Simulation summary

Hf5Co2Te2 (space group Cmcm) was studied in r2SCAN, where its V/N equals 20.3 Å3/atom.
Within r2SCAN, Pd5AgBi (space group P4/mmm) is found to have an absorption cross section per particle volume (C<sub>abs</sub>/V) for a small sphere immersed in water, 400 to 700 nm of 18 μm²/μm³ and an absorption cross section per particle volume (C<sub>abs</sub>/V) for a small sphere immersed in water, 700 to 1350 nm of 4.9 μm²/μm³.
Within r2SCAN, SrCuZn (space group C2/m, #12) is found to have an elastic modulus c<sub>46</sub> of 3.6 GPa.
La<sub>4</sub>GaSnO (space group Cmcm, #63) was studied in r2SCAN, where its absorption cross section per particle volume (C<sub>abs</sub>/V) for a small sphere immersed in water, 400 to 700 nm equals 20 μm²/μm³ and its absorption cross section per particle volume (C<sub>abs</sub>/V) for a small sphere immersed in water, 700 to 1350 nm equals 6.4 μm²/μm³.